r²SCAN+rVV10 gives the short-circuited Ti(0001)/Pca2_1-HfO2(001)/Ti(0001) heterostructure (8 cation planes thick, hcp Ti strained to fit the film, abrupt single-domain model, polarization counted from cubic fluorite, at the interface that the polarization points away from) (remark: not checked against measurements) an areal density of contacts between oxygen in the film and titanium in the electrode of 22.9 per nm², a minimum O(film)–Ti(electrode) interatomic distance d_min of 2.07 angstrom, an average O(film)–Ti(electrode) contact distance of 2.15 angstrom, an areal density of contacts between hafnium in the film and titanium in the electrode of 28.0 per nm², a minimum Hf(film)–Ti(electrode) interatomic distance d_min of 2.91 angstrom and an average Hf(film)–Ti(electrode) contact distance of 3.43 angstrom.